First-principles data

Task: estimate the r²SCAN result for W on the Hf site in baddeleyite-type hafnium oxide (total spin moment of 1 μB in the +1 charge state and 2 μB in the 0 charge state) (remark: this method missed its lab check).
Answer: donor level (+/0) above Ev 2.80 eV and donor level (+/0) below Ec 1.79 eV